Task: estimate the r2SCAN result for ordered Cd0.6Zn0.4S(1 0 0) in C2, #5 (8.9 Å thin film).
Answer: electron affinity 4.56 eV